* amorphous ZnSnO3, reaction Zn-O + NH3 → Zn-NH2 + H-O of one molecule with one Zn-O bond, at one 1.92 Å bond picked for a low transition state, with the attacked Zn bonded to 4 O, and the leaving O to 2 Zn and 1 Sn at angles of 123° and 125° to the bond, at the transition state: r2SCAN+rVV10 (remark: a learned potential made the glass; other bonds change too; the attacked bond doesn't fully break) Bader charge of the attacked Zn 1.30 e, Bader charge of the leaving O -1.28 e, Bader charge of the molecule's N -1.44 e, Bader charge of the transferred H 0.59 e